DFT results

Compound & Symmetry & Case & Method & Remark & Result \\
\hline
CdMnCl4 & - & 2D form, +3.6% in-plane biaxial strain & PW91 & - & electron affinity 4.58 eV \\
BaMnSn2 & I4/mmm & - & RPBE & - & density of states within about 0.2 eV of the Fermi level 0.786 states/eV per atom; largest spin moment on one atom 3.525 μB \\
ordered Hf0.5Ti0.5O2 & P-4m2 & - & hybrid DFT (HSE06) & - & calculated smallest direct gap 3.889 eV \\
Sr2TiTaO6 & I4/m & - & MACE-MPA-0 (machine-learned potential) & without LO-TO splitting & highest zone-center phonon frequency 725 cm⁻¹ \\
NaSbSeTe & - & 2D form, uniaxial strain εxx = -2.4%, x ∥ shortest lattice vector & DFT (PBEsol) & - & electron affinity 4.37 eV \\
Hf3Si3N8 & P31c & - & DFT (r2SCAN) & - & mean electron effective mass 1.71 electron masses \\
Ge2Sc2Te5 & P-3m1 & - & optB88-vdW & - & calculated smallest direct gap 0.852 eV \\
WMoS2Te2 & P-6m2 & - & DFT (LDA) & doubtful & elastic constant C44 22.99 GPa; Poisson's ratio (Hill average) 0.189 \\
Si2GeSn & P-4m2 & -1% biaxial strain in the (110) plane & DFT (LDA) & - & volume 23.3 Å³ per atom \\
WSeTe & - & 2D form, -2% in-plane biaxial strain & PBE0@PBE & - & calculated band gap 2.55 eV \\
PdAg2Cu3Sn2 & Pm & -0.8% uniaxial strain along [100] & DFT (PBE) & - & calculated band gap 0.00 eV \\
ordered Ba0.5Ca0.5F2 & R-3m & +2% biaxial strain in (0001), no Poisson relaxation & DFT (PBE) & - & energy relative to the unstrained cell 4.310 meV/atom; mean in-plane stress, positive in tension 2.392 GPa \\
ordered Ge0.5Si1.5C3 & Cm & under biaxial strain of +1.2% in the (010) plane & DFT (PBE) & - & volume 10.1 Å³ per atom \\
La2ScYO6 & P4/mmm & - & DFT (PBEsol) & - & volume 14.3 Å³ per atom \\
In4Al2N5P & Cm & - & PET-OMAD-S (machine-learned potential) & - & bulk modulus 128 GPa \\
MgGeSb2 & Pna21 & -1% biaxial strain in the (001) plane & DFT (PBEsol) & - & volume 30.8 Å³ per atom \\
defect antifluorite Li6CoO4 & - & - & hybrid DFT (HSE06) & - & net magnetic moment 0.27 μB per atom \\
SrGaGeH & P3m1 & under biaxial strain of +2% in the (10-10) plane & DFT (r2SCAN) & - & lowest optical phonon at the zone centre (negative if imaginary) 107.1 cm⁻¹ \\
LiBeP & P4/nmm & - & DFT (r2SCAN) & doubtful: it includes the strain energy of another functional's geometry & formation energy -0.68 eV per atom \\
ErPtBi & F-43m & - & DFT (PBE) & - & density of states within about 0.2 eV of the Fermi level 1.875 states/eV per atom; mean Fermi velocity 1.132 10⁵ m/s; spin polarisation near the Fermi level -80.94 %; largest spin moment on one atom 2.607 μB \\
Na2Co4Zn2O7 & P4_2nm & - & PBE+U & - & largest spin moment on one atom 2.620 μB \\
WMoN2 & Pmm2 & -1% biaxial strain in the (010) plane & DFT (PBE) & - & calculated band gap 0.00 eV \\
Ba2ZrSnO6 & P4/mmm & - & WC & - & hole mass (harmonic mean over directions) 1.374 m_e \\
In3Ga3WO12 & R3 & -2% biaxial strain in the (0001) plane & DFT (PBE) & - & strain normal to the (0001) plane 2.076 % \\